1. aqueous H₃PO₄ cleavage of the B-N bond of the B(NH₂)₂-NHB(NH₂)₂ cluster, a model of boron nitride, 3 additional explicit H₂O, etchant at 1 mol L⁻¹, associative reaction path: LC-ωPBE-D3(BJ)/SMD//B3LYP-D4 (remark: this method missed its lab check; probably overstates the barrier, as another protonated group would leave first) largest free energy barrier at 25 °C measured from the reactants or any preceding minimum 57.7 kJ/mol, common logarithm of the transition-state theory (TST) rate per bond per second in 1 molar etchant at 25 °C 2.7
2. aqueous cleavage of the Hf-N bond of Hf(NH2)3-NHHf(NH2)3 (a cluster model of a nitrogen-rich nitride of Hf) by F⁻, 3 additional explicit waters, etchant concentration 1 mol/L, via initial coordination of the entering group to the metal: r²SCAN-D4/SMD//B3LYP-D4 (remark: this method missed its lab check; another path, with a much lower barrier, may be taken instead; the metal has fewer neighbors than in many solids, so may react far more easily than its film; the metal may hold too few waters; ωB97M-V's barriers on metals are below measured ones; forms with a further bridge, which can be much lower, were left out) largest free energy barrier at 25 °C measured from the reactants or any preceding minimum 50.6 kJ/mol, common logarithm of the transition-state theory (TST) rate per bond per second in 1 molar etchant at 25 °C 3.9
3. Si-Ge bond breaking by OH⁻(aq) in SiGe modeled as a SiH₂(GeH₃)-GeH₃ cluster, no further explicit waters, etchant at 1 mol/L, an alternative to the lowest path found, direct path with no adduct: ωB97M-V/SMD//B3LYP-D4 (remark: this method missed its lab check; with so few waters the barrier may be far off; ωB97M-V's barriers for Ge and SiGe are far above those from measured etch rates) largest free energy barrier at 25 °C measured from the reactants or any preceding minimum 32.5 kJ/mol
4. aqueous cleavage of the Si-O bond of Si(OH)3-OB(OH)3⁻ (a cluster model of borosilicate glass) by H3PO4 with H3O⁺, with 3 extra water molecules treated explicitly, 1 mol L⁻¹ preassembled etchant, via an associative pathway: ωB97M-V/SMD//B3LYP-D4 (remark: this method missed its lab check) largest free energy barrier at 25 °C measured from the reactants or any preceding minimum 56.3 kJ/mol, log10 of the per-bond transition state theory rate in s⁻¹ at 25 °C with 1 M preformed etchant complex 2.9
5. attack of acetic acid on the Si-N bond of the silicon nitride model cluster Si(NHSiH₃)₂F-NHSiH₃ in aqueous solution, cleaving that bond, associative alternative to the lowest reaction path identified, at 1 M etchant with 3 more explicit waters: ωB97M-V/C-PCM//B3LYP-D4 (remark: this method missed its lab check; ωB97M-V's Si-N barriers are far below those from measured etch rates) largest free energy barrier at 25 °C measured from the reactants or any preceding minimum 66.2 kJ/mol
6. HF₂⁻-mediated Si–N bond breaking in the SiF₃-N(SiH₃)₂ cluster model of silicon nitride in water, associative alternative to the lowest reaction path identified, at 1 M etchant with 4 more explicit waters: LC-ωPBE-D3(BJ)/SMD//B3LYP-D4 (remark: this method missed its lab check; ωB97M-V's Si-N barriers are far below those from measured etch rates) largest free energy barrier at 25 °C measured from the reactants or any preceding minimum 36.7 kJ/mol
7. acid hydrolysis of the Ge–O bond in the GeO₂ cluster model Ge(OGeH₃)(OH)₂-OGeH₃ by aqueous H₃O⁺, associative alternative to the lowest reaction path identified, at 1 M etchant with 3 more explicit waters: PBE0-D3(BJ)/SMD//B3LYP-D4 (remark: this method missed its lab check; probably too high, as the hydronium must stay beside the bond) largest free energy barrier at 25 °C measured from the reactants or any preceding minimum 49.8 kJ/mol
8. Si-O bond breaking by HF₂⁻(aq) in SiO₂ modeled as a Si(OSiH₃)F₂-OSiH₃ cluster, 2 additional explicit H₂O, etchant at 1 mol L⁻¹, associative reaction path: PBE0-D3(BJ)/SMD//B3LYP-D4 (remark: this method missed its lab check) largest free energy barrier at 25 °C measured from the reactants or any preceding minimum 40.1 kJ/mol, common logarithm of the transition-state theory (TST) rate per bond per second in 1 molar etchant at 25 °C 5.8
9. NH₂O⁻ attack on Si(GeH₃)₃–H (molecular model of SiGe) in water with rupture of the Si–H bond, associative alternative to the lowest reaction path identified, at 1 M etchant with 3 more explicit waters: r²SCAN-D4/SMD//B3LYP-D4 (remark: this method missed its lab check; the vibrations don't confirm a saddle) largest free energy barrier at 25 °C measured from the reactants or any preceding minimum 64.9 kJ/mol
10. Si-N bond-breaking reaction in wet etching of silicon nitride by aqueous F⁻ (cluster model Si(OH)₃-NHSiH₃), associative alternative to the lowest reaction path identified, at 1 M etchant with 2 more explicit waters: PBE0-D3(BJ)/SMD//B3LYP-D4 (remark: this method missed its lab check; ωB97M-V's Si-N barriers are far below those from measured etch rates) largest free energy barrier at 25 °C measured from the reactants or any preceding minimum 55.5 kJ/mol
11. the aqueous cleavage of the Si-N bond of SiF3-NHSiF3 (a cluster model of silicon nitride) by OH⁻, 3 further explicit waters, etchant at 1 mol/L, an alternative to the lowest path found, associative path: PBE0-D3(BJ)/SMD//B3LYP-D4 (remark: this method missed its lab check; ωB97M-V's Si-N barriers are far below those from measured etch rates) largest free energy barrier at 25 °C measured from the reactants or any preceding minimum 80.5 kJ/mol
12. W-O bond breaking by OH⁻(aq) in WO₃ modeled as a WO₂(OH)-OWO₂OH cluster, 2 extra explicit H2O, [etchant] = 1 M, hydrolysis pathway: ωB97M-V/C-PCM//B3LYP-D4 (remark: this method missed its lab check; rough, as its top isn't a saddle; the metal has fewer neighbors than in many solids, so may react far more easily than its film; the metal may hold too few waters; ωB97M-V's barriers on metals are below measured ones; forms with a further bridge, which can be much lower, were left out) largest free energy barrier at 25 °C measured from the reactants or any preceding minimum 22.3 kJ/mol, common logarithm of the transition-state theory (TST) rate per bond per second in 1 molar etchant at 25 °C 8.9
13. Si-N bond scission by aqueous HF in Si(NH₂)₃-NH₂ (a model cluster for Si3N4), associative alternative to the lowest reaction path identified, at 1 M etchant with 4 more explicit waters: ωB97M-V/C-PCM//B3LYP-D4 (remark: this method missed its lab check; ωB97M-V's Si-N barriers are far below those from measured etch rates) largest free energy barrier at 25 °C measured from the reactants or any preceding minimum 33.4 kJ/mol
14. Si-H bond oxidation by ClO⁻ in water, with the Si(OSiH₃)(SiH₃)₂-H cluster representing silicon's native oxide, microsolvated by 3 additional H2O, c(etchant) = 1 mol/L, oxidation in multiple steps: PBE0-D3(BJ)/SMD//B3LYP-D4 (remark: this method missed its lab check; only the oxidant's O transfer was searched, and its Cl transfer may be much faster) largest free energy barrier at 25 °C measured from the reactants or any preceding minimum 55.9 kJ/mol, common logarithm of the transition-state theory (TST) rate per bond per second in 1 molar etchant at 25 °C 3.0
15. the aqueous cleavage of the Si-O bond of SiF3-OSi(OH)3 (a cluster model of SiO2) by H3PO4, 6 further explicit waters, etchant at 1 mol/L, associative path: LC-ωPBE-D3(BJ)/SMD//B3LYP-D4 (remark: this method missed its lab check; a lower path may exist) largest free energy barrier at 25 °C measured from the reactants or any preceding minimum 39.5 kJ/mol, common logarithm of the transition-state theory (TST) rate per bond per second in 1 molar etchant at 25 °C 5.9
16. the aqueous cleavage of the In-N bond of InF2(H2O)-NHIn(OH)2(H2O) (a cluster model of InN) by H2O2 (keeping its O-O bond), 3 further explicit waters, etchant at 1 mol/L, an alternative to the lowest path found, a path on which the metal first binds the new group: PBE0-D3(BJ)/SMD//B3LYP-D4 (remark: this method missed its lab check; the metal has fewer neighbors than in many solids, so may react far more easily than its film; the metal may hold too few waters; ωB97M-V's barriers on metals are below measured ones; forms with a further bridge, which can be much lower, were left out) largest free energy barrier at 25 °C measured from the reactants or any preceding minimum 66.6 kJ/mol
17. hydrolysis of the Si–O bond in the SiO₂ cluster model SiF₃-OSiH₃ by H2O in aqueous solution, +6 explicit H2O, pure H2O, associative, not the lowest path found: r²SCAN-D4/SMD//B3LYP-D4 (remark: this method missed its lab check; rough, as a constrained structure stands in for a saddle) largest free energy barrier at 25 °C measured from the reactants or any preceding minimum 28.5 kJ/mol
18. aqueous oxidation of the Si-Sb bond of SiH2(OH)-SbH2 (a cluster model of antimony-doped silicon) by ClO⁻, 3 further explicit waters, etchant at 1 mol/L, a second alternative to the lowest path found, multistep oxidation: ωB97M-V/C-PCM//B3LYP-D4 (remark: this method missed its lab check; only the oxidant's O transfer was searched, and its Cl transfer may be much faster) largest free energy barrier at 25 °C measured from the reactants or any preceding minimum 33.0 kJ/mol
19. Si-O bond breaking by HF₂⁻(aq) in SiGe modeled as a Si(GeH₃)₃-OH cluster, 3 additional explicit H₂O, etchant at 1 mol L⁻¹, associative reaction path: r²SCAN-D4/SMD//B3LYP-D4 (remark: this method missed its lab check) largest free energy barrier at 25 °C measured from the reactants or any preceding minimum 46.5 kJ/mol, common logarithm of the transition-state theory (TST) rate per bond per second in 1 molar etchant at 25 °C 4.7
20. Si–Si bond scission in SiH₂F-SiH₃ (Si cluster model) by aqueous F⁻ in the presence of NH₄⁺, with 3 extra water molecules treated explicitly, 1 mol L⁻¹ preassembled etchant, via an associative pathway: r²SCAN-D4/SMD//B3LYP-D4 (remark: this method missed its lab check) largest free energy barrier at 25 °C measured from the reactants or any preceding minimum 66.5 kJ/mol, log10 of the per-bond transition state theory rate in s⁻¹ at 25 °C with 1 M preformed etchant complex 1.1
21. the aqueous cleavage of the Sc-O bond of Sc(OH)F(H2O)-OSc(OH)2(H2O) (a cluster model of Sc2O3) by acid hydrolysis with H3O⁺, 3 further explicit waters, etchant at 1 mol/L, hydrolysis: ωB97M-V/SMD//B3LYP-D4 (remark: this method missed its lab check; the metal has fewer neighbors than in many solids, so may react far more easily than its film; the metal may hold too few waters; ωB97M-V's barriers on metals are below measured ones; forms with a further bridge, which can be much lower, were left out) largest free energy barrier at 25 °C measured from the reactants or any preceding minimum 47.7 kJ/mol, common logarithm of the transition-state theory (TST) rate per bond per second in 1 molar etchant at 25 °C 4.4
22. Mo-O bond breaking by HF₂⁻(aq) in MoO₃ modeled as a MoO₂(OH)-OMoO₂OH cluster, alternative path (not the lowest found) with the incoming ligand adding to the metal first, 4 extra explicit waters, 1 M etchant: LC-ωPBE-D3(BJ)/SMD//B3LYP-D4 (remark: this method missed its lab check; the metal has fewer neighbors than in many solids, so may react far more easily than its film; the metal may hold too few waters; ωB97M-V's barriers on metals are below measured ones; forms with a further bridge, which can be much lower, were left out) largest free energy barrier at 25 °C measured from the reactants or any preceding minimum 27.1 kJ/mol
23. the aqueous cleavage of the Y-O bond of YF2(H2O)-OY(OH)2(H2O) (a cluster model of Y2O3) by HCl, 3 further explicit waters, etchant at 1 mol/L, its parts already together, a path on which the metal first binds the new group: ωB97M-V/SMD//B3LYP-D4 (remark: this method missed its lab check; the metal has fewer neighbors than in many solids, so may react far more easily than its film; the metal may hold too few waters; ωB97M-V's barriers on metals are below measured ones; forms with a further bridge, which can be much lower, were left out) largest free energy barrier at 25 °C measured from the reactants or any preceding minimum 45.8 kJ/mol, log10 of the per-bond transition state theory rate in s⁻¹ at 25 °C with 1 M preformed etchant complex 4.8
24. HF₂⁻-mediated Si–N bond breaking in the Si(OH)₃-NHSiH₃ cluster model of silicon nitride in water, associative alternative to the lowest reaction path identified, at 1 M etchant with 6 more explicit waters: LC-ωPBE-D3(BJ)/SMD//B3LYP-D4 (remark: this method missed its lab check; ωB97M-V's Si-N barriers are far below those from measured etch rates) largest free energy barrier at 25 °C measured from the reactants or any preceding minimum 59.6 kJ/mol